According to DFT-HSE06, the (110) surface of Cu1 Gd1 in Pm-3m (12.2 Å thick) (remark: doubtful: it includes the strain energy of another functional's geometry) has a surface energy of 0.99 J/m².
According to DFT (LDA), a neutral iridium-site vacancy (12-fold site) in Ir5 P2 Y2 in P4/mmm (supercell size: 36 atoms) has a density of states within about 0.4 eV of the Fermi level of 0.389 states/eV per atom.
At the DFT-PBEsol level, a neutral hydrogen interstitial in Au3 Ga4 La2 Zn1 in P-4m2 (supercell size: 30 atoms) shows a density of states within about 0.4 eV of the Fermi level of 0.438 states/eV per atom.
According to optB88-vdW, a lead-for-arsenic substitution in As1 Sr1 in P-6m2 (x_Pb = 6.25%) has a theoretical gap between filled and empty levels of 0.000 eV.
At the v2-sregTM level, the (001) surface of Ir2 Nb1 in I41/amd (18.0 Å thick) shows a density of states within about 0.2 eV of the Fermi level of 0.619 states/eV per atom.
According to DFT-PBEsol, the (010) surface of Au5 Ca6 Pd1 in Cmmm (15.1 Å thick) has a surface energy of 0.72 J/m².
According to DD-RSH-CAM, B1 F1 K1 O4 P1 in Cc has a theoretical widest gap near the Fermi level of 11.51 eV and a theoretical gap between filled and empty levels of 11.51 eV.
At the DFT-r2SCAN level, Cu22 Mg9 Zn2 Zr3 in P31m (distant pair) shows a density of states within about 0.4 eV of the Fermi level of 0.391 states/eV per atom and an interaction energy of the pair (negative for attraction) of 0.002 eV.